DFT results

When P on N's site in wurtzite AlN [P63mc] (charge +3, spin 1/2, about C1 symmetry, nucleus: Al with 3 N at 1.82 to 1.87 Å and 1 P at 2.22 Å, 2.22 Å from the atom with the most spin) is calculated with DFT-HSE06 (remark: a lower, rearranged state exists; the isotropic part lacks core polarization), the ²⁷Al isotropic hyperfine coupling constant is -13.9 MHz and the ²⁷Al anisotropic hyperfine constant b (A∥ = a + 2b) is -0.19 MHz.

When a Zn atom (neighbours O at 1.89, 1.94 and 2.08 Å; H at 1.66 Å; nearest metal Zn at 2.98 Å; 1.66 Å from the defect) at an O vacancy holding one H (charge -1; as H on metal; the missing O was bonded to 1 In and 3 Zn; nearest metals Zn at 1.7 Å, Zn at 1.9 Å, Zn at 2.6 Å, In at 3.1 Å and Ga at 3.3 Å) in amorphous InGaZnO4 is calculated with LAK ΔSCF on r2SCAN geometries (remark: not checked against measurements; a learned potential made the glass; metals trap two of the electrons, and in HSE06 such forms are almost never as stable as charge +1; without the cell's charged background, about 0.2 eV higher per unit of positive charge), the Zn 2p core-level binding energy shift relative to the Zn average in the defect-free film is -0.05 eV.

We ran rev-vdW-DF2//r2SCAN+rVV10 on the reaction Mo(CO)6 → Mo(CO)5* + CO* at a full inhibitor layer of hexafluoroacetylacetone (enol) (bound by Hhfac → C5HO2F6* + ½ H2; 2.0 per nm²) on W(110) (clean surface) (1.48 nm² cell) (remark: not checked against measurements; the inhibitors move aside, over an unknown barrier; the top may be a constrained point on the way into the layer) and found that its apparent activation energy relative to the separated reactants is 0.37 eV and its ΔETS, inhibited minus uninhibited surface, each at its best site is 5.21 eV.

We ran r2SCAN+rVV10 on polar orthorhombic Hf₀.₅Zr₀.₅O₂ whose cation sites are 3.12% Ga and 3.12% Sc, with 1.56% of the O sites vacant to compensate (stress-free, one quasi-random Hf15Zr15GaScO63 cell, uniform polarization reversal with the polar and spacer layers swapping roles) (remark: not checked against measurements; the band's highest image may be no saddle; another path to the same state is lower) and found that its polarisation switching barrier is 101.4 meV per formula unit.

When an O atom (of a hydroxyl; neighbours In at 2.24 Å (which has 6 O), In at 2.26 Å (6 O), In at 2.28 Å (3 O); H at 1.005 Å; 1.0 Å from the defect) at interstitial H (charge -1; as a hydroxyl; nearest metals In at 2.6 Å, Zn at 2.7 Å, In at 2.8 Å, Zn at 2.8 Å and Zn at 2.9 Å) in amorphous In-Zn-O with In:Zn = 1:2 is calculated with r2SCAN ΔSCF (remark: a learned potential made the glass; metals trap two of the electrons, and in HSE06 such forms are almost never as stable as charge +1; includes a lasting rearrangement of the glass; without the cell's charged background, about 0.2 eV higher per unit of positive charge), the O 1s core-level binding energy shift relative to the O average in the defect-free film is 0.76 eV.

We ran r2SCAN+rVV10 on the reaction Ru(CO)3(dmbd·H)* + H2 → Ru(CO)2(dmbd·H)(H2)* + CO on methylated amorphous SiO2 (a model of SiOCH), with 2.8 Si-CH3 and 1.4 OH per nm², carrying the product of O-H* + Ru(dmbd)(CO)3 → O-Ru(CO)3(dmbd·H)* (1.45 nm² cell) (remark: one patch of a glass that a learned potential made; the saddle may be that of another motion; the slab may have a lower form) and found that its Bader partial charge on the reacting Ru atom in the transition-state structure is 1.01 e and its Bader partial charge on the reacting C atom in the transition-state structure is 1.21 e.

When an O atom (bonded to 3 In; 2.92 Å from the defect) at an O vacancy holding one H (charge -1; as H on metal; the missing O was bonded to 3 In and 1 Zn; nearest metals In at 1.7 Å, Zn at 2.1 Å, In at 2.5 Å, In at 2.6 Å and In at 3.4 Å) in amorphous multicomponent oxide with In, Ga and Zn cations in a mole ratio of 5:1:3 is calculated with DFT-r2SCAN (remark: not checked against measurements; a learned potential made the glass; it may ionize in a larger cell; metals trap two of the electrons, and in HSE06 such forms are almost never as stable as charge +1; without the cell's charged background, about 0.2 eV higher per unit of positive charge; with the core hole its sign may differ), the O 1s binding energy shift in the initial-state approximation, relative to the O mean in the pristine film is -0.50 eV and the O 1s binding energy shift without final-state effects, relative to the same atom in the absence of the defect is -0.24 eV.

When the gas-phase reaction BH2(NEtMe) → BH + HNEtMe is calculated with ωB97M(2)//PBE0-D3(BJ) (remark: not checked against measurements; the saddle lies below the separated products; the program warned about an electronic state), the enthalpy of activation at 298 K (one step) is 443.2 kJ/mol.

When the reaction O-H* + MoCl5 → O-MoCl4* + HCl at a full inhibitor layer of butylphosphonic acid (bound by BuPO3H2 + OH* → PC4H10O3* + H2O; 3.3 per nm²), less one molecule per cell, on amorphous HfO₂ with 6.7 OH/nm² (1.19 nm² cell, gas at 10 Pa) is calculated with transition-state theory on r2SCAN+rVV10 (remark: not checked against measurements; a product has no bond to the surface, and might desorb; from a constrained structure, not a true saddle; one patch of a glass that a learned potential made; the separated products may be too high; with estimated vibrations), the log10 of the site-normalised net rate (s⁻¹) at 250 °C, parallel reactions not considered is 4.1, the log10 of the site-normalised net rate (s⁻¹) at 400 °C, parallel reactions not considered is 3.9 and the log10 of the site-normalised net rate (s⁻¹) at 550 °C, parallel reactions not considered is 3.1.

When thermal ALD of NiSi2 on Si-terminated NiSi2(111) from Ni(Me-amd)2, then SiH3Cl (doses: 10 Pa for 2 s then 100 Pa for 10 s, with 5 s purges, Me-amd: N,N'-dimethylacetamidinate) is calculated with a mean-field microkinetic model on RPBE//rev-vdW-DF2 (worse than guessing on published processes) (remark: this model missed its lab check; growth from the precursor alone may be false; the precursor already loosens a ligand as it lands; the model has no sink for the precursor's carbon, so any that stays limits growth; saturation is unsure, as dense layers rebuild the surface; unlimited, CVD-like growth from an endless supply of gas, off the film's composition, with solid C favoured), the net Ni GPC at 400 °C is 1.2 atoms/nm² and the net Si GPC at 400 °C is 0.021 atoms/nm².

When Al substituting for Hf paired with an O vacancy at the 180° domain wall on (010) in polar orthorhombic (Pca2₁) Hf₀.₅Zr₀.₅O₂ (with the tetragonal pattern reversed and the polar layers in register, which is locally Pbca, cations ordered in planes that alternate along c, charge +1, defect at (0, 0, 0) and (-0.25, -0.25, 0.25) of the non-polar parent's cell, 3-fold O site, one defect per 53 Å² of wall, wall moving with oxygen crossing the cation plane) is calculated with HSE06 on r2SCAN+rVV10 geometries (remark: not checked against measurements), the activation energy for motion of an equal area of pristine domain wall is 0.849 eV.

We ran ωB97M-V//ωB97X-D3(BJ) on gaseous MoO2ClI (name: chloroiododioxomolybdenum) (remark: not checked against measurements) and found that its IP_vert is 10.30 eV and its EA_ad is 2.95 eV.

We ran DFT-PBEsol on zinc-doped Hf₀.₅Zr₀.₅O₂, monoclinic P21/c polymorph, 6.25% cation-site substitution, 3.12% of O sites vacant as compensation (stress-free, one quasi-random Hf15Zr15Zn2O62 cell) and found that its average low-frequency dielectric constant at constant strain is 18.9, its smallest principal component of the clamped static dielectric tensor is 16.0, its middle principal static relative permittivity at fixed strain is 19.8 and its largest principal static dielectric constant at fixed strain is 20.9.

We ran rev-vdW-DF2//r2SCAN+rVV10 on butanal adsorbed on Si(100)-(2×1), with one OH and one H on each dimer, and every OH on the same side of the row (coverage 0.85 per nm², reacted: its O on 1 Si, 1 of its C on 1 Si, inserted into a surface bond, and in the surface 1 Si-Si bond opened) (remark: not checked against measurements; other products may be lower) and found that its reactive chemisorption energy, gas-phase reference (negative = exothermic) is -1.69 eV.

We ran ωB97M-V//ωB97X-D3(BJ) on the gas-phase dissociation Ge(SMe)4 → Ge(SMe)3 + SMe (remark: not checked against measurements) and found that its dissociation energy at 0 K is 3.10 eV.

We ran r2SCAN+rVV10 on the reaction [C4H9S]* + HfCl4 → Cl* + [C4H9S]HfCl3 at a full inhibitor layer of butanethiol (bound by BuSH + OH* → C4H9S* + H2O; 3.1 per nm²) on amorphous Ta₂O₅ with 4.7 OH/nm² (1.27 nm² cell) (remark: not checked against measurements; one patch of a glass that a learned potential made; the slab has a lower form) and found that its ΔEr for non-interacting reactants going to non-interacting products is 0.78 eV.